Calculated properties

Q: What does r²SCAN+rVV10 give for ordered K0.5Li0.5CuTe [P-3m1, trigonal]?
A: The magnetization M is 0.00 μB/atom.

Q: What does r²SCAN+U give for MnCuK2F6 [Fmmm, orthorhombic]?
A: The magnetization M is 0.00 μB/atom.

Q: What does r²SCAN+U give for CoCuF6 [P-1, triclinic]?
A: The magnetization M is 0.25 μB/atom.

Task: estimate the r²SCAN+D4 result for Cd2LiTe2F13 [P1, triclinic].
Answer: magnetization M 0.00 μB/atom

Q: What does r²SCAN+U give for Fe2MgF6 [Cmmm, orthorhombic]?
A: The magnetization M is 0.44 μB/atom.

Q: What does r²SCAN+rVV10 give for Ni3S2Br2 [P63mc]?
A: The magnetization M is 0.00 μB/atom.

Q: What does r2SCAN give for Er6Ca2P7 [Fm-3m, cubic] (remark: 4f moments left out)?
A: The magnetization M is 0.06 μB/atom.

Q: What does r2SCAN give for Mn2SrP2 [I4/mmm, tetragonal]?
A: The magnetization M is 0.00 μB/atom.

Task: estimate the r²SCAN+rVV10 result for Pb4AuNa3 [Pmmn, orthorhombic].
Answer: magnetization M 0.00 μB/atom

Task: estimate the r²SCAN+rVV10 result for CrCsI3 [C2/c, monoclinic].
Answer: magnetization M 0.00 μB/atom

Task: estimate the r2SCAN result for InAu3Na2 [R-3m, rhombohedral].
Answer: magnetization M 0.00 μB/atom

Q: What does r²SCAN+rVV10 give for TlPrHg2Te4 [P-3m1] (remark: 4f moments left out)?
A: The magnetization M is 0.00 μB/atom.